DFT results

Calculations on the In3 S6 Sb1(001) surface in #11 (top layer S, then In, S and In, from the bulk band edges) with HSE yield an IP of 6.8 eV.